First-principles data

| crystal | space group | case | functional | remark | result |
|---|---|---|---|---|---|
| gas-phase reaction GeMe3(NHEt) → GeMe3(NH2) + C2H4 | - | - | transition-state theory on PBE0-D3(BJ) | not checked against measurements | log10 k_uni (s⁻¹) in the high-pressure limit at 200 °C -15.8; log10 k_uni (s⁻¹) in the high-pressure limit at 300 °C -10.8; log10 k_uni (s⁻¹) in the high-pressure limit at 400 °C -7.2 |
| bilayer of α-In2Se3-type Ga2S3 (fourfold side up) on α-In2Se3-type Ga2S3 (fourfold side down) sliding from AbBcA BaCcB to AbBcA CbAaC stacking | - | sites lettered from the bottom, anions in capitals | DFT (LDA) | not checked against measurements | Frenkel-Kontorova shear soliton energy 0.759 eV/nm; EDW (tensile wall, FK model) 1.358 eV/nm; tensile soliton width (Frenkel-Kontorova model) 7.27 nm |
| the reaction cyclo[CCHCH2CHCHCHCH2CH]* → cyclo[CCCH2CHCHCHCH2CH]* + H* on Rh(111) | - | - | harmonic transition-state theory on RPBE//rev-vdW-DF2 | - | log10 of the forward rate coefficient in s⁻¹ at 200 °C 8.9; log10 of the forward rate coefficient in s⁻¹ at 300 °C 9.6; log10 of the forward rate coefficient in s⁻¹ at 400 °C 10.1; log10 of the reverse rate coefficient in s⁻¹ per surface site at 300 °C, for unit coverages of the reacting species 7.9 |
| bare Co(0001) | - | C atom (in C2H6Si; bonded to 3 H and Si; one of 2 alike) of the adsorbed product of the step SiMe3* → SiMe2* + Me* (earlier: SiMe3(NMe2) dissociates at its bond to NMe2), coverage 1.19 per nm² | r2SCAN on r2SCAN+rVV10 geometries | the product may have lower forms | net Bader charge of the carbon atom in the ground state -0.66 e; net Bader charge of the core-ionized carbon atom, core-hole charge included -1.37 e; Bader electrons gained by the adsorbate upon core-hole creation (overestimates the charge transfer) 0.82 |
| Ru(10-15) surface step *Ru(acac)2 + *O → *Ru(CH3C(O)CHC(CH2)O)(acac) + *OH | - | acac: acetylacetonate | optB88-vdW//rev-vdW-DF2 | the same calculation in rev-vdW-DF2 missed its lab check; the barrier may be too low, as DFT didn't follow the whole path | barrier height from the separately adsorbed reactants 1.55 eV |
| [Hf(C4H4O6)(H2O)6]²⁺ dissolved in water | - | square antiprismatic, singlet, ligand bound by 1 alcohol O and 1 carboxyl O, protonated at alcohol O and carboxyl O; ligand, in any protonation state: L-tartrate | B3LYP-D4/C-PCM with no outer waters | - | harmonic frequency of the highest-energy normal mode 3820 cm^-1 |
| second transition state for Si–O bond breaking in SiO2 wet etching by aqueous HF with H3O⁺ (cluster model Si(OH)3-OSiF3) | - | 3 further explicit waters, etchant at 1 mol/L, its parts already together, associative path; at this point: Si-O breaks and H transfer | ωB97M-V/SMD//B3LYP-D4 | - | Wiberg bond index (WBI) for the Si-O bond to the departing group 0.24; intrinsic atomic orbital partial charge on the central silicon atom 1.97 e; IAO charge on the leaving O -0.90 e |
| anatase TiO2 with 1 La for Ti and 1 F for O in 8 formula units | - | lowest arrangement found, stress-free, space group Cm, the ideal anatase cell's axes a ≤ b | r2SCAN+rVV10 | not checked against measurements; functionals give different space groups; includes local shifts around the defects | average a-axis polar displacement of titanium atoms 0.030 angstrom; average polar shift of Ti in the b direction 0.000 angstrom; avg. Ti polar shift ∥ c 0.068 angstrom |
| ZB indium monophosphide | - | substitutional ruthenium impurity at the indium site (RuIn) | r2SCAN+rVV10 | this charge state isn't settled | Q_Bader(Ru), q = -1 0.13 e |
| amorphous In-Ga-Zn oxide (In:Ga:Zn = 3:2:1) | - | O atom (bonded to 1 In and 2 Ga; 3.98 Å from the defect) at interstitial H (charge -1; as a hydroxyl; nearest metals Ga at 2.4 Å, In at 2.8 Å, In at 2.9 Å, In at 3.1 Å and Ga at 3.1 Å) | DFT-r2SCAN | not checked against measurements; a learned potential made the glass; metals trap two of the electrons, and in HSE06 such forms are almost never as stable as charge +1; includes a lasting rearrangement of the glass; without the cell's charged background, about 0.2 eV higher per unit of positive charge; with the core hole its sign may differ | initial-state O 1s binding energy relative to the average for oxygen in the defect-free film 0.27 eV; defect-induced initial-state shift in the O 1s binding energy of the same atom 0.06 eV |
| low-density amorphous structure of InGaZnO4 at 4.75 grams per cubic centimetre | - | Zn atom (bonded to 4 O at 1.90 to 2.07 Å), defect-free, quenched sample 8 | DFT-r2SCAN | such values missed their lab check; a learned potential made the glass | ⁶⁷Zn NMR quadrupolar coupling parameter C_Q 21.3 MHz; asymmetry parameter η of the electric field gradient tensor 0.88 |
| amorphous silicon oxyfluoride (SiOF) whose F atomic fraction is 7% (represented by Si36F8O68) | - | one He atom, at one cell's lowest site, centred 3.01 Å from the nearest atom of the undisturbed glass, closest contact He to F 3.01 Å | r2SCAN on r2SCAN+rVV10 geometries | not checked against measurements; the glass is a bond-switching model | insertion energy (from the gas phase, negative when bound) -0.01 eV |
| Si(001)-(2×1) with SB steps having rebonded edges and H passivation away from the reaction site | - | reaction SiCl2(g) → SiCl2* (addition to dangling bonds; the Si atom bridges the two sites) at two neighbouring rebonded atoms at a step's foot (bare Si and bare Si), 4.73 nm² cell | RPBE//r2SCAN+rVV10 | not checked against measurements; one of the step's bonds has already formed | adsorption energy before reaction (negative if bound) -1.10 eV |
| rutile (titanium(IV) oxide) | - | substitutional silicon impurity at the oxygen site (SiO) | DFT-r2SCAN | - | nearest-neighbour Si–O distance, charge state +6 1.62 angstrom; off-center distance of the Si dopant, charge state +6 1.68 angstrom; nearest-neighbour Si–O distance, charge state +3 1.69 angstrom; off-center distance of the Si dopant, charge state +3 1.59 angstrom |
| ZrF4 (bulk) | C2/c | etch reaction ZrF4(s) + 4 HCOOH(g) → Zr(HCOO)4(g) + 4 HF(g) | ωB97M-V//r2SCAN+rVV10 | only r2SCAN+rVV10 has a lab check's verdict | ΔE_overall per atom removed 3.31 eV |
| Al(CH2CHCH2)(CH3)(ads) → Al(CH2CHCH2)(ads) + CH3(ads) on mixed-terminated (Al/Ir) IrAl(110) | - | - | rev-vdW-DF2 | the saddle has no imaginary mode on a rigid slab | dTS(Al-C), breaking bond 3.49 angstrom; q_ads(TS), net Bader charge 0.61 e; ZPE(TS) − ZPE(reactant state) 0.01 eV |